DFT results

[DFT (r2SCAN)] Ge5Si11 in P1: magnetic moment = 0.00 μB per atom
[r2SCAN+rVV10] Ta2MoZnGa in Cmmm: calculated electronic band gap = 0.00 eV